DFT results

SrCa3Hf4O12 (space group Pm) by MPB, on r2SCAN with the gap of HSE06 → shortest anomalous-dispersion wavelength λ_min of a waveguide 561 nm
SrCaSn (space group Pnma) by MPB, on r2SCAN with the gap of HSE06 (remark: the shortest wavelength that was tried) → shortest anomalous-dispersion wavelength λ_min of a waveguide 2038 nm
K2SrTa2O7 (space group I4/mmm) by MPB, on r2SCAN with the gap of HSE06 → shortest anomalous-dispersion wavelength λ_min of a waveguide 634 nm
beta-Bi2O3 by MPB, on r2SCAN with the gap of HSE06 → shortest anomalous-dispersion wavelength λ_min of a waveguide 727 nm
Ti2PbO6 (space group C2/m) by MPB, on r2SCAN with the gap of HSE06 → shortest anomalous-dispersion wavelength λ_min of a waveguide 771 nm
Bi2Ba4O (space group I4mm) by MPB, on r2SCAN with the gap of HSE06 → shortest anomalous-dispersion wavelength λ_min of a waveguide 1474 nm
ordered Ba0.25Sr0.75O (space group Pm-3m) by MPB, on r2SCAN with the gap of HSE06 → shortest anomalous-dispersion wavelength λ_min of a waveguide 685 nm
berndtite (SnS2) (space group P-3m1), gap: HSE06 by MPB, on r2SCAN with the gap of HSE06 → shortest anomalous-dispersion wavelength λ_min of a waveguide 662 nm
Cd2MgTe3 (space group Cc), gap: G0W0 by MPB, on r2SCAN with the gap of G0W0@r2SCAN → shortest anomalous-dispersion wavelength λ_min of a waveguide 837 nm
CdSr3O4 (space group Cmmm) by MPB, on r2SCAN with the gap of HSE06 → shortest anomalous-dispersion wavelength λ_min of a waveguide 721 nm
NbTiYO6 (space group P21/c) by MPB, on r2SCAN with the gap of HSE06 → shortest anomalous-dispersion wavelength λ_min of a waveguide 590 nm
Sr3SiO5 (space group P4/ncc) by MPB, on r2SCAN with the gap of HSE06 → shortest anomalous-dispersion wavelength λ_min of a waveguide 602 nm
Zn3BeTe4 (space group P-43m) by MPB, on r2SCAN with the gap of HSE06 → shortest anomalous-dispersion wavelength λ_min of a waveguide 716 nm
TaGaSr2O6 (space group P4/mcc) by MPB, on r2SCAN with the gap of HSE06 → shortest anomalous-dispersion wavelength λ_min of a waveguide 598 nm
PbTi(BO3)2 (space group R-3) by MPB, on r2SCAN with the gap of HSE06 → shortest anomalous-dispersion wavelength λ_min of a waveguide 699 nm
Ba3Zr2S7 (space group I4/mmm) by MPB, on r2SCAN+rVV10 with the gap of HSE06 (remark: the shortest wavelength that was tried) → shortest anomalous-dispersion wavelength λ_min of a waveguide 1108 nm
Sc3YO6 (space group Ia-3) by MPB, on r2SCAN with the gap of HSE06 → shortest anomalous-dispersion wavelength λ_min of a waveguide 583 nm
Nb2LiO5 (space group Cmcm) by MPB, on r2SCAN with the gap of HSE06 (remark: the shortest wavelength that was tried) → shortest anomalous-dispersion wavelength λ_min of a waveguide 2174 nm
Bi3SbO7 (space group P-1), gap: G0W0 by MPB, on r2SCAN with the gap of G0W0@r2SCAN → shortest anomalous-dispersion wavelength λ_min of a waveguide 625 nm
Sn2TiO4 (space group P42/mbc) by MPB, on r2SCAN with the gap of HSE06 → shortest anomalous-dispersion wavelength λ_min of a waveguide 860 nm
ilmenite-type TiZnO3 (space group R-3) by MPB, on r2SCAN with the gap of HSE06 → shortest anomalous-dispersion wavelength λ_min of a waveguide 598 nm
In2Sc2Rb2O7 (space group P-31m) by MPB, on r2SCAN with the gap of HSE06 → shortest anomalous-dispersion wavelength λ_min of a waveguide 714 nm
CdCa2As2 (space group Cmc21), gap: own by MPB, on r2SCAN → shortest anomalous-dispersion wavelength λ_min of a waveguide 1038 nm
AlMg2AgTe4 (space group I-42m) by MPB, on r2SCAN with the gap of HSE06 → shortest anomalous-dispersion wavelength λ_min of a waveguide 810 nm
ZnInAsSe (space group Pmn21) by MPB, on r2SCAN with the gap of HSE06 → shortest anomalous-dispersion wavelength λ_min of a waveguide 1445 nm
NbInBa2O6 (space group Fm-3m) by MPB, on r2SCAN with the gap of HSE06 → shortest anomalous-dispersion wavelength λ_min of a waveguide 600 nm
Lu2BaTe4 (space group Pnma), gap: G0W0 by MPB, on r2SCAN with the gap of G0W0@r2SCAN → shortest anomalous-dispersion wavelength λ_min of a waveguide 765 nm